DFT results

compound; space group; system; theory; result
V2Si; #194; -; MACE-MPA-0 (machine-learned potential); formation energy -0.39 eV/atom
SnMoS2Se2; #156; under biaxial strain of +1.5% in the (0001) plane, other dimensions fixed; r2SCAN+rVV10; "mean distance to the nearest neighbour 2.574 Å; shortest distance from S to its first shell of neighbours 2.485 Å; longest distance from S to its first shell of neighbours 2.589 Å"